LiScN2O7 (C2) was studied in PBE, where its formation energy equals -0.95 eV/atom.